First-principles data

| Crystal | Space group | Functional | Se 4p orbital occupancy per atom | DOS-weighted average of E − EF over occupied Se 4p states [eV] |
|---|---|---|---|---|
| RuSeSn | P21/c | r²SCAN | 4.2 | -4.17 |